Simulation summary

- chlorinated rutile TiO2(110), with 2.6 terminal Cl and 2.6 bridging Cl per nm², surface Ti atom (bonded to 5 O, and to O of the adsorbate; 2.5 Å below the adsorbate-free surface's top heavy atom) beside intact adsorbed EtOH, adsorption density 0.87 nm⁻²: PBEsol ΔSCF on r2SCAN+rVV10 geometries (remark: its lab check passed, but had no case like this; its calibration, in a metal, may not carry over; less sure, as electrons probably drifted into a level that the hole pulls down; less sure for a transition metal in a compound) Ti 2p3/2 BE (vs. E_vac of the adsorbate-free surface, one-point calibration to experiment) 463.89 eV
- TiN(111), with a full layer of NH in the places of the next N, surface Ti atom (bonded to 3 N, and to F of the adsorbate; 0.7 Å above the adsorbate-free surface's top heavy atom) beside reacted NF3 (split into F2HN (with H from the slab, with no bond to the surface) and F (on Ti)), coverage 1.08 per nm²: RPBE ΔSCF on r2SCAN+rVV10 geometries (remark: its lab check passed, but had no case like this; an idealized termination; its calibration, in a metal, may not carry over; other products may be lower) Ti 2p3/2 core-level binding energy relative to EF (calibrated against one experimental peak) 455.60 eV